Computed values

| Formula | Space group | System | lab value | Method | Remark | Result |
|---|---|---|---|---|---|---|
| rhombohedral cesium germanium chloride | R3m | - | - | G0W0@r²SCAN | - | lowest direct QP gap from one-shot GW starting from r2SCAN 3.38 eV; minimum direct gap minus fundamental gap from G0W0 on top of r2SCAN 0.00 eV |
| Ag1 Ir1 O2 | R-3m | - | - | r²SCAN+rVV10 | - | density 10.49 g/cc; E_hull (compound itself excluded from the hull) 236 meV/atom; cohesion energy 4.62 eV atom⁻¹ |
| LiMg2ReO6 | R3 | - | - | r²SCAN | - | enthalpy of formation -2.33 eV atom⁻¹ |
| Ag2 Ba1 S2 | P-3m1 | - | - | r²SCAN | - | density 5.74 g/cc; E_hull (compound itself excluded from the hull) 20 meV/atom; cohesion energy 3.78 eV atom⁻¹ |
| Ca1 Cs2 H6 Os1 | Fm-3m | - | - | r²SCAN+rVV10 | - | V/N 14.9 Å3/atom |
| MgCu2Al | P63/mmc | - | - | r²SCAN | - | photon-energy span of the hyperbolic band 0.23 eV; metric chroma (C*) 11; lightness index L* 87; CIELAB a* -8; b* component in CIE L*a*b* color space 8; smallest principal plasma frequency ħω_p 6.12 eV |
| As4O6 | I-43m | - | As4O6 (monoclinic, P21/c): band gap = 4.0 eV | HSE | - | calculated direct band gap 4.35 eV |
| F6 K1 Na1 Ni1 | F-43m | temperature: 300 | - | self-consistent phonons (a learned potential corrected by PBEsol, on DFT's structure as the potential relaxed it when warm) | - | lowest static phonon frequency in the superlattice at 300 K (SCPH, PBEsol-corrected potential) -9 cm⁻¹; static ω_min of the cell-doubling modes (SCPH, 300 K, PBEsol-corrected potential) -8 cm⁻¹; static frequency of the lowest zone-center optical phonon at 300 K (SCPH, PBEsol-corrected potential) -9 cm⁻¹; anharmonicity measure σ^A at 300 K (SCPH, structure relaxed with a PBEsol-corrected MLIP) 0.32; average atomic volume at 300 K calculated within SCPH on a PBEsol-corrected potential 14.27 Å3/atom; vibrational free energy at 300 K (SCPH, PBEsol-corrected ML potential) -0.5 meV/atom |
| lithium tetrafluoroborate (LiBF4) | Cmcm | - | - | r²SCAN | without LO-TO splitting | highest-frequency Γ mode without LO–TO splitting 1169 cm⁻¹ |
| CsBaAs | F-43m | - | - | an independent-particle absorption spectrum (r²SCAN+rVV10, shifted to HSE06's gap) | - | independent-particle electronic dielectric constant 6.60; long-wavelength birefringence in the independent-particle approximation 0.000; index of refraction n(λ → ∞) at the independent-particle level 2.57; spread of the absorption onset energy E_onset between polarisations 0.00 eV; calculated offset of the absorption edge above Eg 0.34 eV |
| platinum pyrophosphate (PtP2O7) | P21/c | - | - | r²SCAN | - | total magnetic moment per atom 0.00 μB/atom |
| O3 Pt1 Se1 | C2/m | - | - | r²SCAN+rVV10 | - | total magnetic moment per atom 0.00 μB/atom |